Computed values

Calculations on tetragonal manganese palladium nitride Mn7PdN2 in P4/mmm with r2SCAN (remark: the magnetic order is undecided) yield a maximum on-site magnetic moment of 4.27 Bohr magnetons, a net magnetization of 0.93 T, an abs(P(E_F)) of 40 % and an energy advantage of parallel spin alignment over the best alternative arrangement of -146 meV per magnetic atom.